DFT results

[vdW-DF-cx] Sr3Sc2ZrO9 [P-3m1] (remark: doubtful: it includes the strain energy of another functional's geometry): ΔHf = -3.28 eV atom⁻¹
[rVV10] Pd2Se3 [R-3m], at 3 GPa: V/N = 19.6 Å3/atom
[vdW-DF-cx] intermetallic Ba6MgAu [I4/mmm]: calculated Eg = 0.00 eV
[MACE-MPA-0 (machine-learned potential)] HfCuSiAs [P4/nmm]: V/N = 16.0 Å3/atom
[r²SCAN] lead germanide (PbGe11) [C222]: V/N = 24.2 Å3/atom
[GGA-PBEsol] Al3B2Sb5 [I-4m2], -3% equibiaxial strain in (001): calculated Eg = 0.15 eV
[BLYP] intermetallic Ta7In [Cmmm], 9 GPa: electronic density of states near the Fermi level (within about 0.2 eV) = 0.756 states/eV per atom
[rev-vdW-DF2] alpha-N [Pa-3]: E − E(P63/mmc) = -8.83 meV atom⁻¹